| Compound | Symmetry | Case | Functional | Surface energy [J m-2] |
|---|---|---|---|---|
| (0001)-oriented wurtzite iron mononitride surface | - | ISPIN = 1 | GGA-PBEsol | 1.40 |
| Y2NF3 | P-4m2 | (201) surface | r²SCAN | 0.89 |